Relaxed structures from a DFT study of Pd on Nb's site at the 1/2⟨111⟩ edge dislocation in Nb (Im-3m)

They can include metastable forms and reference structures, such as a clean host or a free molecule. Learned potentials proposed many of the starting structures, and made any amorphous part.

The defect in the perfect supercell (Nb215Pd), relaxed in PBEsol with the first 40 atoms held:
216
Lattice="22.6749 0 0 11.3375 20.8283 4.0084 0 0 8.0168" pbc="T T T"
Nb 14.172 0 0
Nb 15.117 0 2.672
Nb 15.117 9.257 2.672
Nb 9.448 13.886 2.672
Nb 12.282 13.886 2.672
Nb 15.117 13.886 2.672
Nb 17.951 13.886 2.672
Nb 14.172 2.314 4.008
Nb 14.172 6.943 4.008
Nb 14.172 11.571 4.008
Nb 22.675 16.2 4.008
Nb 25.509 16.2 4.008
Nb 28.344 16.2 4.008
Nb 13.227 0 5.345
Nb 13.227 9.257 5.345
Nb 10.393 13.886 5.345
Nb 13.227 13.886 5.345
Nb 16.061 13.886 5.345
Nb 18.896 13.886 5.345
Nb 24.565 18.514 5.345
Nb 27.399 18.514 5.345
Nb 12.282 11.571 6.681
Nb 15.117 11.571 6.681
Nb 20.785 16.2 6.681
Nb 23.62 16.2 6.681
Nb 26.454 16.2 6.681
Nb 29.288 16.2 6.681
Nb 14.172 9.257 8.017
Nb 11.338 13.886 8.017
Nb 14.172 13.886 8.017
Nb 17.006 13.886 8.017
Nb 25.509 18.514 8.017
Nb 13.227 11.571 9.353
Nb 16.061 11.571 9.353
Nb 21.73 16.2 9.353
Nb 24.565 16.2 9.353
Nb 27.399 16.2 9.353
Nb 30.233 16.2 9.353
Nb 23.62 18.514 10.689
Nb 26.454 18.514 10.689
Nb 8.496 0.008 0.001
Nb 11.335 0.002 0.001
Nb 1.886 2.311 1.337
Nb 4.71 2.331 1.334
Nb 7.54 2.321 1.338
Nb 10.386 2.314 1.34
Nb 13.228 2.315 1.337
Nb 16.062 2.315 1.333
Nb 18.898 2.317 1.335
Nb 21.741 2.321 1.331
Nb 7.541 6.933 1.336
Nb 10.385 6.943 1.34
Nb 13.227 6.942 1.338
Nb 24.564 6.943 1.335
Nb 23.63 4.628 2.643
Nb 3.777 0.017 2.666
Nb 9.443 0.004 2.675
Nb 12.278 0.001 2.673
Nb 17.956 0.003 2.67
Nb 20.79 0.004 2.671
Nb 3.78 4.628 2.689
Nb 6.607 4.629 2.662
Nb 9.444 4.628 2.676
Nb 12.28 4.629 2.674
Nb 15.117 4.628 2.672
Nb 17.957 4.63 2.672
Nb 20.803 4.628 2.661
Nb 26.451 9.241 2.665
Nb 6.619 9.259 2.676
Nb 9.444 9.253 2.675
Nb 12.277 9.255 2.672
Nb 17.955 9.256 2.669
Nb 20.791 9.254 2.67
Nb 23.619 9.26 2.677
Nb 23.62 13.882 2.674
Nb 29.288 13.884 2.671
Nb 2.835 2.326 4.009
Nb 5.65 2.328 4.012
Nb 8.493 2.319 4.011
Nb 11.335 2.316 4.011
Nb 17.009 2.316 4.005
Nb 19.849 2.32 4.005
Nb 22.692 2.327 4.005
Nb 5.651 6.93 4.01
Nb 8.494 6.937 4.011
Nb 11.335 6.941 4.011
Nb 17.009 6.942 4.005
Nb 19.85 6.939 4.005
Nb 22.692 6.93 4.004
Nb 25.509 6.931 4.006
Nb 8.503 11.571 4.008
Nb 11.337 11.571 4.009
Nb 17.006 11.572 4.007
Nb 19.842 11.572 4.006
Nb 22.677 11.566 4.008
Nb 25.508 11.565 4.007
Nb 28.34 11.565 4.007
Nb 11.339 16.203 4.01
Nb 14.172 16.203 4.009
Nb 17.005 16.203 4.008
Nb 19.839 16.204 4.011
Nb 31.18 16.202 4.008
Nb 7.553 0.004 5.346
Nb 10.388 0.002 5.347
Nb 16.067 0.003 5.345
Nb 18.9 0.004 5.341
Nb 10.386 4.627 5.344
Nb 13.227 4.629 5.345
Nb 16.064 4.628 5.342
Nb 18.9 4.63 5.34
Nb 24.563 4.629 5.326
Nb 7.553 9.252 5.345
Nb 10.388 9.255 5.347
Nb 16.066 9.256 5.344
Nb 18.901 9.254 5.342
Nb 21.725 9.26 5.335
Nb 27.4 9.261 5.335
Nb 7.557 13.886 5.345
Nb 21.73 13.886 5.346
Nb 24.565 13.884 5.346
Nb 27.398 13.882 5.341
Nb 10.393 18.519 5.343
Nb 13.226 18.521 5.345
Nb 16.059 18.522 5.344
Nb 18.892 18.519 5.345
Nb 21.727 18.517 5.345
Nb 30.233 18.515 5.344
Nb 1.892 0.016 5.351
Nb 4.713 4.629 5.373
Nb 7.541 4.629 5.355
Nb 21.736 4.629 5.354
Nb 24.567 9.24 5.35
Nb 3.779 2.315 6.681
Nb 6.602 2.32 6.684
Nb 9.445 2.316 6.682
Nb 12.282 2.315 6.683
Nb 15.117 2.315 6.679
Nb 17.958 2.314 6.676
Nb 20.802 2.324 6.679
Nb 23.631 2.332 6.684
Nb 3.782 6.946 6.678
Nb 6.602 6.936 6.684
Nb 9.446 6.94 6.682
Nb 12.282 6.942 6.683
Nb 15.116 6.942 6.679
Nb 17.957 6.944 6.676
Nb 20.803 6.937 6.678
Nb 23.633 6.926 6.682
Nb 6.613 11.566 6.681
Nb 9.448 11.57 6.681
Nb 17.954 11.569 6.681
Nb 20.789 11.567 6.68
Nb 23.623 11.564 6.681
Nb 26.455 11.565 6.679
Nb 9.449 16.2 6.681
Nb 12.283 16.204 6.684
Nb 15.117 16.202 6.679
Nb 17.951 16.2 6.679
Nb 12.281 20.824 6.689
Nb 17.956 20.826 6.69
Nb 0.009 0.015 8.017
Nb 2.834 0.015 8.015
Nb 5.657 0.018 8.019
Nb 17.01 0.002 8.016
Nb 19.847 0.008 8.016
Pd 2.833 4.628 8.016
Nb 5.672 4.626 8.018
Nb 8.514 4.629 8.02
Nb 11.334 4.628 8.018
Nb 14.172 4.628 8.017
Nb 17.01 4.629 8.015
Nb 19.829 4.628 8.013
Nb 22.67 4.631 8.014
Nb 5.659 9.241 8.015
Nb 8.496 9.249 8.017
Nb 22.686 9.24 8.014
Nb 25.509 9.242 8.017
Nb 11.334 9.255 8.018
Nb 17.009 9.255 8.016
Nb 19.847 9.25 8.015
Nb 8.501 13.883 8.017
Nb 19.843 13.882 8.014
Nb 22.677 13.883 8.018
Nb 25.509 13.883 8.016
Nb 28.342 13.883 8.015
Nb 11.341 18.52 8.017
Nb 14.173 18.521 8.017
Nb 17.005 18.52 8.017
Nb 19.839 18.514 8.019
Nb 22.675 18.514 8.018
Nb 28.344 18.515 8.016
Nb 31.179 18.515 8.017
Nb 4.712 6.925 9.348
Nb 21.741 6.937 9.349
Nb 21.733 11.565 9.35
Nb 16.062 20.826 9.347
Nb 33.062 20.826 9.348
Nb 16.062 6.942 9.351
Nb 18.898 6.941 9.351
Nb 7.556 11.568 9.351
Nb 10.391 11.569 9.353
Nb 18.898 11.57 9.351
Nb 24.564 11.566 9.352
Nb 27.397 11.564 9.351
Nb 10.394 16.201 9.354
Nb 13.228 16.201 9.355
Nb 16.062 16.204 9.351
Nb 18.894 16.199 9.354
Nb 20.786 13.887 10.688
Nb 26.453 13.884 10.687
Nb 12.284 18.521 10.69
Nb 15.117 18.52 10.689
Nb 17.949 18.521 10.692
Nb 20.783 18.516 10.691
Nb 29.29 18.517 10.689
Nb 32.125 18.517 10.69
